Computed values

compound	system	theory	remark	Cu Bader charge [e]	Σq_Bader over the ligands [e]	Δz(Cu), outward positive [Å]	number of surface atoms still bonded to the Cu atom
Cu(111) with one atom added on the surface	added Cu atom (originally bonded to 3 Cu) carrying 2 Cl and 2 PMe3, 1.37 nm² supercell	r2SCAN+rVV10	a state may be metastable	0.39	-0.88	1.69	0.0